Calculated properties

Within GGA-PBE, Hf$_2$TiN$_2$ [R3m, No. 160] (remark: doubtful: the average over energy may be far from the value at the Fermi level itself, and can even change the other way) is found to have a DOS within ~0.2 eV of E$_F$ of 0.364 states/eV per atom.

Within GGA-PBEsol, Ti$_6$SeS$_5$ [P$\bar{6}$m2, No. 187] ((0001) in-plane biaxial strain of -0.75%) is found to have a DOS within ~0.4 eV of E$_F$ of 0.532 states/eV per atom, a strain-induced change in total energy of 1.442 meV atom⁻¹ and an average in-plane stress (σ$_{xx}$ + σ$_{yy}$)/2 (tensile > 0) of -1.887 GPa.